First-principles data

When AlN in F-43m is calculated with PBEsol0, the theoretical energy gap is 5.20 eV. In experiments on AlN (F-43m), the band gap is 5.4 eV (zincblende, 298 K). We ran PBEsol0 on In3GaAl2Sb6 in P-4m2 and found that its theoretical energy gap is 1.63 eV. We ran GGA-PBE on AlB2-type titanium diboride and found that its DOS near E_F (about ±0.4 eV) is 0.131 states/eV per atom. When TiSeS in P-3m1 (2 + 2 superlattice) is calculated with r2SCAN+D3(BJ), the theoretical density is 4.323 g/cm^3, the mean distance to the closest neighbouring atom is 2.482 angstrom, the lattice parameter a is 3.464 angstrom, the cell length c is 11.75 angstrom, the mean interatomic distance between selenium and its 3 nearest neighbouring atoms is 2.531 angstrom and the mean interatomic distance between sulfur and its 3 nearest neighbouring atoms is 2.432 angstrom. We ran GGA-PBE on a two-dimensional crystal of ordered InTe0.5Se0.5 (remark: doubtful) and found that its EA is 4.10 eV. When a two-dimensional crystal of PtNiSe2 (2L, θ = 180°, Se atop Se) is calculated with rSCAN (remark: doubtful), the electron work function is 5.38 eV. We ran GGA-PBE on tantalum(III) nitride in I4_1md and found that its CBM effective mass is 0.46 m₀. We ran LDA on a two-dimensional crystal of YInCl2 (2L, θ = 180°, Cl atop Cl) and found that its DOS near E_F (about ±0.2 eV) is 0.977 states/eV per atom and its interlayer binding energy of the bilayer is 0.113 J/m^2. We ran r²SCAN on beta-SrSi2 in I41/amd and found that its lattice parameter a is 4.447 angstrom, its cell length c is 13.82 angstrom, its theoretical density is 3.495 g/cm^3, its mean distance to the closest neighbouring atom is 2.610 angstrom and its mean interatomic distance between silicon and its 3 nearest neighbouring atoms is 2.437 angstrom. In the lab, it shows a = 4.438, c = 13.83 Å (α-ThSi2 type, high-pressure high-temperature synthesised form, X-ray diffraction) and a density of 3.51 g/cm³ (α-ThSi2 type, high-pressure high-temperature synthesised form, X-ray diffraction). When a sheet of BiSbTe3 (two layers, turned 180°, Te over a deeper Te) is calculated with PET-OMAD-S+D3(BJ) (machine-learned potential), the interlayer binding energy of the bilayer is 0.676 J/m^2. We ran SevenNet-l3i5 (machine-learned potential) on Mo2Co3Pt3 in P-4m2 and found that its E_f is -0.11 eV/atom. We ran revPBE on AlGaP2 in P-4m2 (3 + 3 superlattice) and found that its direction-averaged hole mass m_h (harmonic mean) is 0.291 m₀. We ran GGA-PBE on HfTiH4 in P4/mmm (1 + 1 superlattice) and found that its theoretical energy gap is 0.00 eV. When ordered Sn0.125Ge0.125Si0.75 in P3m1 (superlattice, 2/2 stacking) is calculated with r2SCAN+rVV10+SOC, the volume is 21.9 Å³/atom. We ran SevenNet-l3i5 (machine-learned potential) on HfZrN in P-42_1m (superlattice, 2/2 stacking) and found that its Hill shear modulus is 56.49 GPa, its E_VRH is 152.7 GPa and its ν (Hill average) is 0.351. We ran PBE+D3(BJ) on a two-dimensional crystal of tantalum disulphide and found that its electron work function is 5.88 eV. When AgAuPdSn in Pmn21 is calculated with AM05, the E_f is -0.23 eV/atom. We ran HSE06 on ordered Sn0.5Ge0.5O2 in Cmmm (superlattice, 1/1 stacking) and found that its theoretical energy gap is 2.88 eV. We ran HSE06 on a two-dimensional crystal of BiSbSeTe2 (two monolayers stacked with a 180° twist, tellurium above selenium) and found that its theoretical energy gap is 0.74 eV. When Cu6GaSn in P-6m2 (superlattice, 1/1 stacking) is calculated with WC, the E_f is -0.04 eV/atom. We ran GGA-PBE on rutile tin(IV) oxide in P4_2/mnm and found that its incompressibility is 176 GPa. When it is measured, the bulk modulus is 203 GPa (polycrystal, 293 K, adiabatic). We ran MACE-MPA-0 (machine-learned potential) on CaCdAsH in P4/mmm (2 + 2 superlattice) and found that its E_f is -0.36 eV/atom. When BST 50/50 in P4/mmm (superlattice, 2/2 stacking) is calculated with GGA-PBE, the CBM effective mass is 0.58 m₀. We ran r²SCAN on a two-dimensional crystal of WSeTe (two monolayers stacked with a 180° twist, selenium above tellurium) and found that its theoretical energy gap is 0.85 eV.